DFT results

According to GFN1-xTB (tight binding), zinc-blende copper(I) chloride (space group #216) has a theoretical smallest direct gap of 1.755 eV. In the lab, it shows a band gap of 3.4 eV (zincblende).

According to vdW-DF3-opt2, a two-dimensional (2D) nanosheet of B3 Ga1 N2 P2 (+1% uniaxial strain in its plane, at right angles to a shortest lattice vector) has a theoretical smallest direct gap of 2.042 eV.

According to HSE06, cubic La2O3 (space group Ia-3) has a theoretical smallest direct gap of 5.127 eV. In experiments on La2O3 (C-form, Ia-3), the optical gap is 5.6 eV (film, onset of strong absorption, UV absorption edge).

According to r²SCAN, trigonal Ga1 N2 Sc1 (space group #156) (at 3 GPa) has a theoretical smallest direct gap of 2.760 eV.

According to GW (G0W0@HSE06), Cs2Hg2Br2I3Cl (space group Pm) (-0.8% uniaxial strain along [001]) has a theoretical smallest direct gap of 4.372 eV.

At the r2SCAN0 level, monoclinic CH$_7$N$_7$O$_4$ (space group #7) (+3.6% biaxial strain in the (001) plane, other dimensions held) shows a theoretical smallest direct gap of 5.123 eV.

According to HSE06, monoclinic Ca1 Hf1 O5 Si1 (space group #15) has a theoretical smallest direct gap of 6.758 eV.

At the HSE06 level, rhombohedral Cu1 Ga1 O6 Si2 (space group #146) (+2% biaxial strain in the (0001) plane, other dimensions held) shows a theoretical smallest direct gap of 2.330 eV, an energy relative to the unstrained cell of 12.88 meV/atom and a mean in-plane stress, positive in tension of 11.58 GPa.